Computed values

Ba3NF3 (space group P21/m), N on F's site, site 2e at 0.01 0.25 0.11 by r2SCAN with HSE06 band edges (remark: further charges may be stable) -> unpaired electrons (charge -1) 1, unpaired electrons (charge -2) 0.00
Li8N2Te (space group I4_1md), vacancy on the N sublattice (V(N)) by r2SCAN with HSE06 band edges -> unpaired electrons (charge +3) 0.00, unpaired electrons (charge +2) 1, unpaired electrons (charge +1) 0.00, unpaired electrons (charge 0) 1
Ca2MgAs2 (space group Cmc2_1), interstitial As (As(i)) by r2SCAN+rVV10 with HSE06 band edges (remark: further charges may be stable) -> unpaired electrons (charge +2) 1, unpaired electrons (charge +1) 0.00, unpaired electrons (charge -1) 0.00
MnP4 (space group Cc), Se on P's site, site 4a at 0.2 0.25 0.44 by r2SCAN with HSE06 band edges (remark: further charges may be stable) -> unpaired electrons (charge +1) 0.00, unpaired electrons (charge 0) 1
CaF2 (space group Fm-3m), F vacancy by r2SCAN with HSE06 band edges -> unpaired electrons (charge +1) 0.00, unpaired electrons (charge 0) 1, unpaired electrons (charge -1) 0.00
yttrium oxide fluoride (YOF) (space group P2_1/c), interstitial O (O(i)) by r2SCAN with HSE06 band edges -> unpaired electrons (charge +2) 0.00, unpaired electrons (charge +1) 1, unpaired electrons (charge 0) 0.00, unpaired electrons (charge -2) 0.00
lithium metatantalate (LiTaO3) (space group Pnma), antisite Ta on the Li sublattice (Ta(Li)) by r2SCAN with HSE06 band edges (remark: further charges may be stable) -> unpaired electrons (charge +4) 0.00, unpaired electrons (charge +3) 1, unpaired electrons (charge +2) 0.00
Ba2GeTe2Se2 (space group P21/m), Ge vacancy by r2SCAN+rVV10 with HSE06 band edges -> unpaired electrons (charge +2) 0.00, unpaired electrons (charge +1) 1, unpaired electrons (charge 0) 0.00, unpaired electrons (charge -2) 0.00
wurtzite-derived Mg2SbN3 (space group Cmc2_1), vacancy on the Sb sublattice (V(Sb)) by r2SCAN with HSE06 band edges -> unpaired electrons (charge +3) 0.00, unpaired electrons (charge +2) 1, unpaired electrons (charge +1) 0.00, unpaired electrons (charge -1) 0.00
silver cobaltite (AgCoO2) (space group P6_3/mmc), N at the O position (N(O)), site 4f at 1/3 2/3 0.16 by r2SCAN with HSE06 band edges (remark: further charges may be stable) -> unpaired electrons (charge 0) 1, unpaired electrons (charge -1) 0.00
Au3NbTe4 (space group P-43m), interstitial Nb by r2SCAN+rVV10 with HSE06 band edges -> unpaired electrons (charge +2) 1, unpaired electrons (charge +1) 2, unpaired electrons (charge 0) 1, unpaired electrons (charge -1) 0.00
barium aluminum niobate (Ba2AlNbO6) (space group Fm-3m), interstitial H (H(i)) by r2SCAN with HSE06 band edges (remark: further charges may be stable) -> unpaired electrons (charge +1) 0.00, unpaired electrons (charge 0) 1
Rb2NaHoF6 (space group I4/m), vacancy on the F sublattice (V(F)), site 4e at 0 0 0.26 by r2SCAN with HSE06 band edges -> unpaired electrons (charge +1) 0.00, unpaired electrons (charge 0) 1, unpaired electrons (charge -1) 0.00
kyawthuite (bismuth antimonate), W at the Sb position (W(Sb)) by r2SCAN with HSE06 band edges (remark: further charges may be stable) -> unpaired electrons (charge +1) 0.00, unpaired electrons (charge 0) 1
PZT 25/75 (Pb4ZrTi3O12) (space group I4mm), vacancy on the Pb sublattice (V(Pb)) by r2SCAN with HSE06 band edges (remark: further charges may be stable) -> unpaired electrons (charge -1) 1, unpaired electrons (charge -2) 0.00
cubic diamond (carbon), interstitial Ni (Ni(i)) by r2SCAN with HSE06 band edges (remark: further charges may be stable) -> unpaired electrons (charge +1) 1, unpaired electrons (charge 0) 0.00
AgAuCl4 (space group C2/c), Cd on Ag's site by r2SCAN+rVV10 with HSE06 band edges (remark: further charges may be stable) -> unpaired electrons (charge +1) 0.00, unpaired electrons (charge 0) 1
lanthanum pyrosilicate (La2Si2O7) (space group C2/m), Zr at the La position (Zr(La)) by r2SCAN with HSE06 band edges (remark: further charges may be stable) -> unpaired electrons (charge +1) 0.00, unpaired electrons (charge 0) 1
Li2HPO3·H2O (space group P21/c), H vacancy, site 4e at 0.08 0.74 0.25 by r2SCAN+rVV10 with HSE06 band edges -> unpaired electrons (charge +1) 0.00, unpaired electrons (charge 0) 1, unpaired electrons (charge -1) 0.00
Lu(SeO3)F (space group P2_1/m), N at the O position (N(O)), site 2e at 0.08 0.25 0.47 by r2SCAN with HSE06 band edges -> unpaired electrons (charge +1) 0.00, unpaired electrons (charge 0) 1, unpaired electrons (charge -1) 0.00
NaAu(IO3)4 (space group P1), vacancy on the Na sublattice (V(Na)) by r2SCAN with HSE06 band edges -> unpaired electrons (charge +1) 0.00, unpaired electrons (charge 0) 1, unpaired electrons (charge -1) 0.00
triclinic disilver dimolybdate, interstitial H (H(i)) by r2SCAN with HSE06 band edges (remark: further charges may be stable) -> unpaired electrons (charge +1) 0.00, unpaired electrons (charge 0) 1
Ba5P2O2 (space group Ima2), vacancy on the P sublattice (V(P)) by r2SCAN+rVV10 with HSE06 band edges (remark: further charges may be stable) -> unpaired electrons (charge +2) 1, unpaired electrons (charge +1) 0.00, unpaired electrons (charge 0) 1
MgCd4Te5 (space group R3m), Mg vacancy by r2SCAN+rVV10 with HSE06 band edges -> unpaired electrons (charge +2) 0.00, unpaired electrons (charge -1) 1, unpaired electrons (charge -2) 0.00
Hf3O3N2 (space group Cm), antisite N on the O sublattice (N(O)), site 2a at 0.11 0 0.18 by r2SCAN with HSE06 band edges (remark: further charges may be stable) -> unpaired electrons (charge 0) 1, unpaired electrons (charge -1) 0.00
spinel ZnIn2O4 (space group Fd-3m), O vacancy by r2SCAN with HSE06 band edges (remark: further charges may be stable) -> unpaired electrons (charge +2) 0.00, unpaired electrons (charge +1) 1, unpaired electrons (charge 0) 0.00
titanium(IV) oxide(B) (space group C2/m), Si at the Ti position (Si(Ti)), site 4i at 0.19 0 0.78 by r2SCAN with HSE06 band edges -> unpaired electrons (charge +3) 1, unpaired electrons (charge +2) 0.00, unpaired electrons (charge 0) 0.00
SnSiSe3 (space group P2_1/c), antisite Se on the Si sublattice (Se(Si)) by r2SCAN+rVV10 with HSE06 band edges (remark: further charges may be stable) -> unpaired electrons (charge +2) 0.00, unpaired electrons (charge 0) 0.00, unpaired electrons (charge -1) 1, unpaired electrons (charge -2) 0.00, unpaired electrons (charge -3) 1, unpaired electrons (charge -4) 0.00
wolframite-type MgMoO4 (space group P2/c), Li on Mg's site by r2SCAN with HSE06 band edges -> unpaired electrons (charge +1) 0.00, unpaired electrons (charge 0) 1, unpaired electrons (charge -1) 0.00
Li8TaNb7O24 (space group R3), F at the O position (F(O)), site 9b at 0.02 0.67 0.22 by r2SCAN with HSE06 band edges (remark: further charges may be stable) -> unpaired electrons (charge +1) 0.00, unpaired electrons (charge 0) 1
CaB5O8(OH)·H2O (space group P21/c), Be on B's site, site 4e at 0.09 0.15 0.55 by r2SCAN+rVV10 with HSE06 band edges (remark: further charges may be stable) -> unpaired electrons (charge 0) 1, unpaired electrons (charge -1) 0.00
Al8SbAs7 (space group F-43m), interstitial Sb (Sb(i)) by r2SCAN with HSE06 band edges -> unpaired electrons (charge +3) 0.00, unpaired electrons (charge +1) 0.00, unpaired electrons (charge 0) 1, unpaired electrons (charge -1) 0.00